First-principles data

Q: What does B3LYP-D4/C-PCM give for Si–O bond rupture in SiH3-OH on reaction with H3PO4 in aqueous medium (3 additional explicit water molecules, 1 M etchant, associative mechanism) (remark: this method missed its lab check)?
A: The Gibbs energy rise at 25 °C (between the two points that set ωB97M-V's barrier) is 65.6 kJ/mol.

Q: What does B3LYP-D4/C-PCM give for Si–H bond oxidation in Si(OH)3-H by aqueous peracetic acid (PAA) (reactants plus 3 explicit H2O, etchant conc. 1 M, multistep oxidative route) (remark: this method missed its lab check)?
A: The Gibbs energy rise at 25 °C (between the two points that set ωB97M-V's barrier) is 79.4 kJ/mol.

Q: What does B3LYP-D4/C-PCM give for aqueous Ga-N scission with H3PO4 as the etching species (Ga(OH)2(H2O)-NH2 cluster for GaN) (3 additional explicit water molecules, 1 M etchant, pathway in which the metal first binds the incoming group) (remark: this method missed its lab check; the metal has fewer neighbors than in many solids, so may react far more easily than its film; the metal may hold too few waters; ωB97M-V's barriers on metals are below measured ones)?
A: The Gibbs energy rise at 25 °C (between the two points that set ωB97M-V's barrier) is 54.1 kJ/mol.

Q: What does B3LYP-D4/C-PCM give for aqueous-phase Ga–P bond scission in the GaP cluster model Ga(OH)2(H2O)-PH2 by CH3COOH (3 additional explicit water molecules, 1 M etchant, pathway in which the metal first binds the incoming group) (remark: this method missed its lab check; the metal has fewer neighbors than in many solids, so may react far more easily than its film; the metal may hold too few waters; ωB97M-V's barriers on metals are below measured ones)?
A: The Gibbs energy rise at 25 °C (between the two points that set ωB97M-V's barrier) is 60.2 kJ/mol.

Task: estimate the B3LYP-D4/C-PCM result for the aqueous cleavage of the Si-O bond of Si(CH3)3-OSiH3 (a cluster model of a low-k organosilicate) by water (helped by F⁻) (extra explicit H2O: 3, etchant: 1 mol/L, pathway: direct, no adduct) (remark: this method missed its lab check).
Answer: Gibbs energy rise at 25 °C (between the two points that set ωB97M-V's barrier) 125.2 kJ/mol

Q: What does B3LYP-D4/C-PCM give for Si–C bond cleavage in SiF3-CH(SiH3)2 (SiC or SiCO cluster model) via acid hydrolysis with H3O⁺ in water (3 additional explicit water molecules, 1 M etchant, associative mechanism) (remark: this method missed its lab check; probably too high, as the hydronium must stay beside the bond)?
A: The Gibbs energy rise at 25 °C (between the two points that set ωB97M-V's barrier) is 201.1 kJ/mol.

Task: estimate the B3LYP-D4/C-PCM result for the aqueous cleavage of the Sn-O bond of Sn(OH)3-OIn(OH)2(H2O) (a cluster model of an oxide of In, Ga, Zn or Sn, such as IGZO or ITO) by oxalic acid (3 additional explicit water molecules, 1 M etchant, pathway in which the metal first binds the incoming group) (remark: this method missed its lab check; the metal has fewer neighbors than in many solids, so may react far more easily than its film; the metal may hold too few waters; ωB97M-V's barriers on metals are below measured ones; forms with a further bridge, which can be much lower, were left out).
Answer: Gibbs energy rise at 25 °C (between the two points that set ωB97M-V's barrier) 62.4 kJ/mol

Task: estimate the B3LYP-D4/C-PCM result for HF-induced Ge-H cleavage in GeH(GeH3)2-H (Ge cluster model, aqueous) (extra explicit H2O: 6, etchant: 1 mol/L, pathway: direct, no adduct) (remark: this method missed its lab check; ωB97M-V's barriers for Ge and SiGe are far above those from measured etch rates).
Answer: Gibbs energy rise at 25 °C (between the two points that set ωB97M-V's barrier) 141.4 kJ/mol

Q: What does B3LYP-D4/C-PCM give for the aqueous cleavage of the Si-C bond of Si(CH3)3-CH3 (a cluster model of a low-k organosilicate) by HF (3 further explicit waters, etchant at 1 mol/L, direct path with no adduct) (remark: this method missed its lab check)?
A: The Gibbs energy rise at 25 °C (between the two points that set ωB97M-V's barrier) is 163.6 kJ/mol.

Task: estimate the B3LYP-D4/C-PCM result for the aqueous-phase reaction of NH2O⁻ with GeH2(GeH3)-GeH3 (Ge cluster model) that breaks the Ge-Ge bond (extra explicit H2O: 3, etchant: 1 mol/L, pathway: direct, no adduct) (remark: this method missed its lab check; ωB97M-V's barriers for Ge and SiGe are far above those from measured etch rates).
Answer: Gibbs energy rise at 25 °C (between the two points that set ωB97M-V's barrier) 123.4 kJ/mol

Q: What does B3LYP-D4/C-PCM give for Si-H bond cleavage in Si(GeH3)(SiH3)2-H (SiGe cluster model) by aqueous OH⁻ (3 additional explicit water molecules, 1 M etchant, associative mechanism) (remark: this method missed its lab check)?
A: The Gibbs energy rise at 25 °C (between the two points that set ωB97M-V's barrier) is 98.0 kJ/mol.

Task: estimate the B3LYP-D4/C-PCM result for the neutral aqueous hydrolysis of Si(OH)3-H at the Si–H bond (microsolvated by 3 additional waters, in pure water, associative channel) (remark: this method missed its lab check).
Answer: Gibbs energy rise at 25 °C (between the two points that set ωB97M-V's barrier) 110.2 kJ/mol

Q: What does B3LYP-D4/C-PCM give for F⁻-induced Si–N bond scission in the SiCN model cluster Si(OH)3-NHSi(CH3)3 in water (3 additional explicit water molecules, 1 M etchant, associative mechanism) (remark: this method missed its lab check; ωB97M-V's Si-N barriers are far below those from measured etch rates)?
A: The Gibbs energy rise at 25 °C (between the two points that set ωB97M-V's barrier) is 82.0 kJ/mol.

Q: What does B3LYP-D4/C-PCM give for silicon nitride Si-N scission by OH⁻ with N(CH3)4⁺ (aqueous, cluster model Si(NHSiH3)2(OH)-NHSiH3) (associative route in 1 M pre-associated etchant with 3 extra explicit solvent waters) (remark: this method missed its lab check; ωB97M-V's Si-N barriers are far below those from measured etch rates)?
A: The Gibbs energy rise at 25 °C (between the two points that set ωB97M-V's barrier) is 80.8 kJ/mol.

Q: What does B3LYP-D4/C-PCM give for the aqueous cleavage of the B-N bond of B(NH2)(OH)-NHB(NH2)2 (a cluster model of boron nitride) by HF with H3O⁺ (associative route in 1 M pre-associated etchant with 3 extra explicit solvent waters) (remark: this method missed its lab check; probably overstates the barrier, as another protonated group would leave first; rough, as its top isn't a saddle)?
A: The Gibbs energy rise at 25 °C (between the two points that set ωB97M-V's barrier) is 68.2 kJ/mol.

Q: What does B3LYP-D4/C-PCM give for the aqueous cleavage of the Si-O bond of Si(OH)2-O in the ring Si(OH)2O(Si(OH)2O)2 (a cluster model of strained SiO2) by HF2⁻ (3 additional explicit water molecules, 1 M etchant, associative mechanism) (remark: this method missed its lab check)?
A: The Gibbs energy rise at 25 °C (between the two points that set ωB97M-V's barrier) is 58.0 kJ/mol.

Task: estimate the B3LYP-D4/C-PCM result for the aqueous cleavage of the Si-F bond of Si(OH)3-F by H3PO4 (3 further explicit waters, etchant at 1 mol/L, associative path) (remark: this method missed its lab check).
Answer: Gibbs energy rise at 25 °C (between the two points that set ωB97M-V's barrier) 56.5 kJ/mol

Q: What does B3LYP-D4/C-PCM give for the aqueous cleavage of the B-F bond of [B(OH)F2-F]⁻ by acid hydrolysis with H3O⁺ (3 further explicit waters, etchant at 1 mol/L, dissociative path) (remark: this method missed its lab check; rough, as its top isn't a saddle)?
A: The Gibbs energy rise at 25 °C (between the two points that set ωB97M-V's barrier) is 65.2 kJ/mol.

Q: What does B3LYP-D4/C-PCM give for HF2⁻-mediated Ge–O bond scission in the GeO2 model cluster GeCl3-OGeH3 in water (3 additional explicit water molecules, 1 M etchant, associative mechanism) (remark: this method missed its lab check; rough, as its top isn't a saddle)?
A: The Gibbs energy rise at 25 °C (between the two points that set ωB97M-V's barrier) is 42.0 kJ/mol.

Q: What does B3LYP-D4/C-PCM give for aqueous-phase Si–O bond scission in the SiO2 model cluster Si(OH)2F-OSiH3 by H2O with the assistance of H2PO4⁻ (3 additional explicit water molecules, 1 M etchant, associative mechanism) (remark: this method missed its lab check)?
A: The Gibbs energy rise at 25 °C (between the two points that set ωB97M-V's barrier) is 56.9 kJ/mol.

Task: estimate the B3LYP-D4/C-PCM result for the aqueous cleavage of the Si-O bond of Si(CH2Cl)(OH)2-OSiH3 (a cluster model of a low-k film or a silane's monolayer) by OH⁻ (3 additional explicit water molecules, 1 M etchant, associative mechanism) (remark: this method missed its lab check).
Answer: Gibbs energy rise at 25 °C (between the two points that set ωB97M-V's barrier) 67.2 kJ/mol

Q: What does B3LYP-D4/C-PCM give for the aqueous cleavage of the Si-Ge bond of Si(GeH3)(OH)2-GeH3 (a cluster model of SiGe) by water (helped by HF) (3 further explicit waters, etchant at 1 mol/L, direct path with no adduct) (remark: this method missed its lab check; ωB97M-V's barriers for Ge and SiGe are far above those from measured etch rates)?
A: The Gibbs energy rise at 25 °C (between the two points that set ωB97M-V's barrier) is 92.0 kJ/mol.

Task: estimate the B3LYP-D4/C-PCM result for the aqueous reaction of HF with Si(NHSiH3)2(OH)–NHSiH3 (a molecular model of silicon nitride) to cleave the Si–N linkage (3 additional explicit water molecules, 1 M etchant, associative mechanism) (remark: this method missed its lab check; ωB97M-V's Si-N barriers are far below those from measured etch rates).
Answer: Gibbs energy rise at 25 °C (between the two points that set ωB97M-V's barrier) 55.9 kJ/mol

Q: What does B3LYP-D4/C-PCM give for the aqueous cleavage of the Si-O bond of SiF3-OSO2OH (a cluster model of SiO2 in sulfuric acid) by F⁻ (3 additional explicit water molecules, 1 M etchant, associative mechanism) (remark: this method missed its lab check)?
A: The Gibbs energy rise at 25 °C (between the two points that set ωB97M-V's barrier) is 20.9 kJ/mol.

Q: What does B3LYP-D4/C-PCM give for the aqueous cleavage of the Ga-N bond of Ga(OH)2(H2O)-NH2 (a cluster model of GaN) by water (3 further explicit waters, in pure water, hydrolysis) (remark: this method missed its lab check; the metal has fewer neighbors than in many solids, so may react far more easily than its film; the metal may hold too few waters; ωB97M-V's barriers on metals are below measured ones)?
A: The Gibbs energy rise at 25 °C (between the two points that set ωB97M-V's barrier) is 44.8 kJ/mol.

Task: estimate the B3LYP-D4/C-PCM result for aqueous Ge-Si scission with HF as the etching species (GeH(SiH3)F-SiH3 cluster for SiGe) (3 additional explicit water molecules, 1 M etchant, associative mechanism) (remark: this method missed its lab check; ωB97M-V's barriers for Ge and SiGe are far above those from measured etch rates).
Answer: Gibbs energy rise at 25 °C (between the two points that set ωB97M-V's barrier) 167.8 kJ/mol

Q: What does B3LYP-D4/C-PCM give for the aqueous cleavage of the Si-Si bond of SiH3-SiH3 (a cluster model of silicon) by HF with HCl (extra explicit H2O: 3, etchant: 1 mol/L, preassociated, pathway: direct, no adduct) (remark: this method missed its lab check)?
A: The Gibbs energy rise at 25 °C (between the two points that set ωB97M-V's barrier) is 132.9 kJ/mol.

Q: What does B3LYP-D4/C-PCM give for the aqueous cleavage of the Si-O bond of Si(OSiH3)2(SiH3)-OSiH3 (a cluster model of silicon's native oxide) by water (helped by H3PO4) (3 further explicit waters, etchant at 1 mol/L, direct path with no adduct) (remark: this method missed its lab check)?
A: The Gibbs energy rise at 25 °C (between the two points that set ωB97M-V's barrier) is 93.7 kJ/mol.

Task: estimate the B3LYP-D4/C-PCM result for the aqueous oxidation of the Si-H bond of Si(BH3⁻)(SiH3)(OH)-H (a cluster model of silicon with boron) by H2O2 (3 additional explicit water molecules, 1 M etchant, single-step oxidation) (remark: this method missed its lab check; B3LYP-D4 and ωB97M-V disagree, so the saddle may be misplaced).
Answer: Gibbs energy rise at 25 °C (between the two points that set ωB97M-V's barrier) 102.9 kJ/mol

Task: estimate the B3LYP-D4/C-PCM result for the aqueous cleavage of the Si-O bond of Si(OH)3-OSi(OH)3 (a cluster model of SiO2) by F⁻ (3 further explicit waters, etchant at 1 mol/L, associative path) (remark: this method missed its lab check).
Answer: Gibbs energy rise at 25 °C (between the two points that set ωB97M-V's barrier) 74.1 kJ/mol

Task: estimate the B3LYP-D4/C-PCM result for Si–C bond cleavage in Si(OH)3-CH2SiH3 (SiC or SiCO cluster model) via acid hydrolysis with H3O⁺ in water (no further explicit waters, etchant at 1 mol/L, direct path with no adduct) (remark: this method missed its lab check; with so few waters the separated reactants lie too high, so the etchant seems too reactive).
Answer: Gibbs energy rise at 25 °C (between the two points that set ωB97M-V's barrier) 130.6 kJ/mol

Task: estimate the B3LYP-D4/C-PCM result for NH2O⁻-mediated Si–O bond scission in the SiO2 model cluster Si(OH)2F-OSi(OH)3 in water (3 additional explicit water molecules, 1 M etchant, associative mechanism) (remark: this method missed its lab check).
Answer: Gibbs energy rise at 25 °C (between the two points that set ωB97M-V's barrier) 51.0 kJ/mol